Computed values

amorphous In20Ge16Te64
functional: r²SCAN+rVV10
remark: a learned potential made the glass
density ρ: 5.633 g cm⁻³
elastic modulus: 24.0 GPa
mean coordination number ⟨r⟩: 3.03
mean bond length: 2.802 Å
formation energy per atom: -0.131 eV per atom

a-Ga–Ge–Te–Se (13 at.% Ga, 31 at.% Ge, 13.4 at.% Te and 42.6 at.% Se)
functional: DFT-HSE06
remark: a learned potential made the glass
calculated band gap excluding tail states: 1.85 eV